DFT results

Formula & Symmetry & Case & Theory & Result \\
\hline
LuCuAl & P31m & - & r2SCAN meta-GGA & electronic DOS in a window of about ±0.4 eV centered on the Fermi energy 0.461 states/eV per atom \\
Y$_2$Au$_3$AgGa$_4$ & P$\bar{4}$m2 & - & r2SCAN meta-GGA & electronic DOS in a window of about ±0.4 eV centered on the Fermi energy 0.429 states/eV per atom \\
Sb$_4$Se$_3$ & C2/m & Cl incorporated on the Se sublattice (site 3 of 3), site fraction 1/18 & LAK & electronic DOS in a window of about ±0.4 eV centered on the Fermi energy 0.218 states/eV per atom \\
Co$_4$PtNi$_4$ & I4/mmm & neutral vacancy on the Ni sublattice, 27-atom supercell & GGA-PBEsol & electronic DOS in a window of about ±0.4 eV centered on the Fermi energy 1.123 states/eV per atom; spin polarization near the Fermi level -55.04 %; net spin magnetisation per cell 28.2 μB; largest local spin magnetic moment μ$_{spin}$ 1.786 μB \\